Task: estimate the r2SCAN+rVV10 result for the etch step CH3F(g) → CH3 (on 1 O) + F (on 1 Ti) (CH3F breaking its C-F bond) on pristine rutile TiO2(110) (1.15 nm² slab cell) (remark: sensitive to the slab's thickness).
Answer: QTAIM charge of the reacting Ti atom in the transition state 2.39 e, QTAIM charge of the reacting O atom in the transition state -1.06 e, QTAIM charge of the reacting C atom in the transition state 0.18 e and QTAIM charge of the reacting F atom in the transition state -0.64 e

Task: estimate the r2SCAN+rVV10 result for the reaction SiMe2(nBu)(NMe2) → SiMe2(nBu)* + NMe2* (SiMe2(nBu)(NMe2) = butyl(dimethylamino)dimethylsilane) on bare TiN(100) (1.16 nm² cell) (remark: crowded by its periodic images).
Answer: Bader net atomic charge of the reacting Ti at the saddle point 1.91 e and Bader net atomic charge of the reacting Si at the saddle point 2.88 e

Q: What does r2SCAN+rVV10 give for the reaction MoO2Cl2 → MoO2Cl* + Cl* at a full inhibitor layer of butanal (bound by butanal → C4H7O* + H*; 3.8 per nm²), less one molecule per cell, on bare C54-TiSi2(001) (1.57 nm² cell) (remark: an unconfirmed saddle; the inhibitors move aside, over an unknown barrier; the slab has a lower form)?
A: The Bader net atomic charge of the reacting Ti at the saddle point is 1.49 e, the Bader net atomic charge of the reacting Si at the saddle point is 0.03 e, the Bader net atomic charge of the reacting Mo at the saddle point is 1.60 e and the Bader net atomic charge of the reacting Cl at the saddle point is -0.58 e.